Calculated properties

With HSE06 on r2SCAN geometries, we obtain for ordered Al-for-In substitution (1 per 8 In sites) in InP (F4̄3m) (F4̄3m In₇AlP₈ cell, zero net charge, [111] tensile loading, transverse and shear stresses relaxed) (remark: on a coarse k-mesh that may miss the band edges) a band gap at the r2SCAN peak stress (highest occupied to lowest unoccupied level, zero if the solute adds carriers) of 0.32 eV.